Computed values

With MACE-MPA-0+D3(BJ) (machine-learned potential), we obtain for TiF2Br2 in Cmmm (remark: without LO-TO splitting) a highest phonon wavenumber at q = 0 (without LO–TO splitting) of 353 cm^-1.